Computed values

Within rev-vdW-DF2, Br in place of one Cu atom 2.5 Å below the Cu(110) surface is found to have a Δz of Br from the topmost clean-surface atoms (positive outward) of -2.51 Å, a Δr(Br) relative to the lattice site of 0.03 Å, a closest bromine–copper contact distance of 2.59 Å, a q_Bader(Br) of -0.38 e and a maximum host-atom displacement Δr_max of 0.29 Å.
the gas-phase dissociation Sn(OH)(acac)⁺ → Sn(acac)⁺ + OH (acac: acetylacetonato) was studied in ωB97M-V//ωB97X-D3(BJ) (remark: not checked against measurements), where its dissociation energy at 0 K equals 1.57 eV.
Cleavage fracture on (101) planes in NiSi [#62] (isostructural with MnP, b axis shortest and c longest, split between layers 0.71 Å apart to give two silicon-terminated surfaces) was studied in r2SCAN (remark: not checked against measurements), where its Griffith work of fracture after relaxation in a 1×1 in-plane cell (both fracture surfaces together) equals 3.76 J/m2, its unrelaxed cleavage energy (total for both faces) equals 4.15 J/m2, its theoretical cohesive strength for rigid-block separation equals 32.1 GPa, its critical opening δ_c at peak cohesive stress equals 0.6 Å and its unrelaxed cleavage energy per broken bond equals 0.55 eV.
the attack of aqueous NH3 on SiH(SiH3)2–H (molecular model of Si) with Si–H bond rupture (3 extra explicit H2O, [etchant] = 1 M, direct route, no adduct) was studied in r2SCAN-D4/SMD//B3LYP-D4 (remark: this method missed its lab check; no saddle was found, so a constrained structure stands in for it), where its relative Gibbs free energy of TS1 (Si-N bond making, Si-H bond breaking, 25 °C, separated reactants = 0) equals 154.6 kJ/mol.
Mo(111) with an adlayer of H atoms (simulation cell of 1.2 nm² in the surface plane) was studied in RPBE//rev-vdW-DF2 (remark: at best metastable in rev-vdW-DF2), where its adsorbate formation energy averaged over the layer, 23.3 nm⁻², with the chemical potential set by H2(g) equals -0.19 eV.
An O atom (neighbours Ga at 1.84 Å (which has 4 O), Zn at 2.04 Å (4 O), Zn at 2.06 Å (4 O), In at 2.20 Å (6 O); 3.68 Å from the defect) at an O vacancy (charge +2; the missing O was bonded to 2 In, 1 Ga and 1 Zn; nearest metals In at 2.0 Å, Zn at 2.2 Å, Ga at 2.3 Å, In at 2.7 Å and Zn at 3.3 Å) in amorphous In-Ga-Zn oxide (In:Ga:Zn = 1:3:6) (1 eV broadening, energy scale calibrated to ZnO's measured peak) was studied in LAK with a full core hole on r2SCAN geometries (remark: not checked against measurements; a learned potential made the glass; includes a lasting rearrangement of the glass), where its σ_peak (O K-edge absorption, 1st of 3 peaks) equals 1.21 Mb, its O K-edge absorption cross section at the 2nd of 3 peaks equals 0.97 Mb and its σ_peak (O K-edge XAS, peak 3 of 3) equals 0.53 Mb.
Within r2SCAN+rVV10, a surface Ru atom (bonded to 6 Al and 4 Ru, and to Cl and Mo of the adsorbate; 0.1 Å above the adsorbate-free surface's top heavy atom) beside reacted MoCl5 (split into Cl4Mo (on Al and Ru) and Cl (on Al and Ru)) on RuAl(110) (clean surface) (at a coverage of 1.00/nm²) (remark: other products may be lower) is found to have a minimum Ru–Al bond length of 2.53 Å, a Ru-Al bond length (max) of 2.69 Å, a minimum bond distance r_min(Ru–Ru) of 2.98 Å, a max. Ru-Ru bond distance of 3.09 Å, a substrate–adsorbate bond distance d(Ru–Cl) of 2.43 Å and a substrate–adsorbate bond distance d(Ru–Mo) of 3.15 Å.
Within DD-PBE0 on HSE06 geometries, a complex of Cu at an interstitial site and Al replacing Si (Cu_i–Al_Si) in quartz (SiO2) [#154] (charge -1, spin 1/2, about C2 symmetry, nucleus: Al with 4 O at 1.69 to 1.75 Å, part of the defect, 2.7 Å from the atom with the most spin) (remark: this charge is never the stable one; the isotropic part lacks core polarization) is found to have a ²⁷Al Fermi contact coupling A_iso of 2.27 MHz and a b(²⁷Al) = (A_∥ − A_iso)/2 of 0.24 MHz.
surface decomposition of SiCl4* to SiCl3* + Cl* on the Si termination of Mo3Si(110) was studied in r2SCAN+rVV10//rev-vdW-DF2 (remark: the same calculation in rev-vdW-DF2 missed its lab check; DFT didn't follow the whole path), where its E_a from the adsorbed reactant equals 0.35 eV and its apparent activation barrier, referenced to the gas-phase reactant equals -0.12 eV.
Within PBE0-D3(BJ)//ωB97X-D3(BJ), the splitting of a free NiCl2(OH2) molecule into neutral NiCl(OH2) and Cl fragments (remark: not checked against measurements) is found to have a bond strength (BDE, 0 K) of 3.43 eV.
An O atom (bonded to 3 In and 1 Zn; 3.60 Å from the defect) at interstitial H (charge -1; as H on metal; nearest metals Zn at 1.6 Å, Zn at 1.7 Å, In at 2.9 Å, In at 3.1 Å and Zn at 3.3 Å) in amorphous indium gallium zinc oxide with an atomic ratio of In:Ga:Zn = 2:1:3 was studied in LAK on r2SCAN geometries (remark: such values missed their lab check; a learned potential made the glass; usually not the lowest form at this charge), where its ¹⁷O quadrupole coupling constant (C_Q) equals 2.95 MHz.
The reaction Hf-O + H2O → Hf-OH + H-O of one molecule with one Hf-O bond in glassy HfSiO4 (scissile bond 2.01 Å, one site picked for a low-lying TS, Hf reaction center bound to 6 O, departing O bound to 1 Si and 1 Hf at 103° from the scissile bond) was studied in r2SCAN+rVV10 (remark: a learned potential made the glass; other bonds change too), where its ZPE correction to the energy of the unreacted molecule next to the bond (relative to the free gas and bare glass) equals 0.11 eV.
Within ωB97X-D3(BJ), the reactant-side complex (gas-phase ligand exchange, Si(OCH3)4 + BH3 → SiH(OCH3)3 + BH2OCH3) (calculated as a singlet) is found to have an interatomic distance R(Si-O) for the bond cleaved during the reaction of 1.68 Å, a silicon-oxygen bond order from Mayer analysis for the bond that the reaction breaks of 0.93, an interatomic distance R(B-H) for the bond cleaved during the reaction of 1.21 Å, a boron-hydrogen bond order from Mayer analysis for the bond that the reaction breaks of 0.94, a silicon–hydrogen distance for the bond that the reaction forms of 2.68 Å and a Mayer bond order (MBO) of the Si–H bond created during the reaction of 0.03.
interstitial H near the interfaces of the Hf0.5Zr0.5O2/SiO2 stack on Si(001) (4.8 Å into the amorphous Hf0.5Zr0.5O2 from interface 2, the first interface of SiO2 with Hf0.5Zr0.5O2, bonded to 1 O at charge +1, bonded to 1 Hf + 2 Zr at charge -1) was studied in HSE06 (remark: one site in one model; one charge is only metastable; the H stays a proton, with its electrons on the stack's own atoms; this method missed its lab check), where its configuration-coordinate difference ΔQ between the +1 and 0 charge states equals 3.7 amu^½ Å.
Ga/Ta co-substituted Pca2₁ HfO2 (Ga on 12.5% of cation sites, Ta on 12.5% of cation sites) (zero stress, single Hf24Ga4Ta4O64 SQS, single domain, axis 1 ∥ long axis, axis 3 ∥ P (fluorite reference)) was studied in r2SCAN (remark: not checked against measurements; the polar phase is strongly distorted; uncertain, as one strain is very soft; functionals disagree widely), where its piezoelectric coefficient d33 equals -17.0 pm/V.
O vacancy in amorphous Ga–Zn–O with a cation ratio Ga:Zn of 1:2 (N = 156 atoms, sample 2) was studied in HISS + transition-state theory with r2SCAN prefactors (remark: a learned potential made the glass; not checked against measurements; corrected for the glass's own relaxation), where its log10 D (cm²/s) at 100 °C, E_F at the CBM, with trapping in charge state 0 equals -28.8, its log10 D (cm²/s) at 200 °C, E_F at the CBM, with trapping in charge state 0 equals -23.3, its log10 D (cm²/s) at 300 °C, E_F at the CBM, with trapping in charge state 0 equals -19.7 and its log10 D (cm²/s) at 400 °C, E_F at the CBM, with trapping in charge state 0 equals -17.2.